First-principles data

α-Al$_{2}$O$_{3}$, nitrogen interstitial, energetically preferred configuration in each charge state; r2SCAN meta-GGA (remark: the supercell may bias an open shell's anisotropy; not checked against measurements); formation energy sensitivity to equibiaxial tensile strain in the (001) plane for the defect with charge 0, ∂E$_{form}$/∂ε: -306 meV/%; strain derivative of the defect formation energy for uniaxial stress along [100] (tensile strain positive), charge state 0, minimum over defect orientations: -185 meV/%; strain sensitivity of the defect formation energy under [100] uniaxial tensile stress, signed maximum over orientations (q = 0): -66 meV/%
4H-CSi, fluorine substitutional on carbon, 4H polytype, charge +2, spin 1/2, on the quasi-cubic site of C, about Cs symmetry, nucleus: Si with 4 C at 1.88 to 1.89 Å, 3.14 Å from the atom with the most spin; PBEsol on HSE06 geometries (remark: this charge is never the stable one); Voronoi spin population of the atom: 0.018 electrons
(001)-(2×1) surface of Si with a Ge surface layer one atom thick, clean away from the reaction site, reaction BH2* → BH* + H* (decomposition of an adsorbed fragment; the group's H moves to a surface Ge atom that is three or more bonds from its site, and its B atom bonds to a surface Ge atom that is bonded to its site) at the two atoms of one dimer (Ge-BH2 and Ge-H), surface cell area 2.36 nm²; transition-state theory on HSE06-D3(BJ)//r²SCAN+rVV10 (remark: r2SCAN+rVV10 missed its lab check on barriers; the surface rearranged as it relaxed); base-10 logarithm of the barrier-crossing rate constant in s⁻¹ at 400 °C: 0.5; base-10 logarithm of the barrier-crossing rate constant in s⁻¹ at 600 °C: 3.4; base-10 logarithm of the barrier-crossing rate constant in s⁻¹ at 800 °C: 5.2; base-10 logarithm of the barrier-crossing rate constant in s⁻¹ at 1000 °C: 6.4
zinc blende AlN with Ca on 8.33% of the cation sites and Si on 8.33% of the cation sites, stress-free, one quasi-random Al40Ca4Si4N48 cell; r²SCAN+rVV10; ECN(Al): 3.9; mean Al bond length: 1.895 Å; ECN(Si): 3.9; mean Si bond length: 1.780 Å; ECN(Ca): 4.0; mean Ca bond length: 2.220 Å